Simulation summary

| Compound | System | Theory | Remark | ΔE_rxn (species adsorbed separately) [eV] |
|---|---|---|---|---|
| reaction Mo(PhEt)* + O* → Mo(cyclo[C(CHCH3)CHCHCHCHCH])* + OH* on Mo(321) | PhEt: ethylbenzene | rev-vdW-DF2 | this method puts whole depositions too far uphill | 0.20 |
| conversion of adsorbed CH3C(CH2)C(CH3)CHO and adsorbed oxygen into adsorbed CH3C(CH)C(CH3)CHO and adsorbed OH on Ru(10-15) | - | optB88-vdW//rev-vdW-DF2 | not checked against measurements | 0.77 |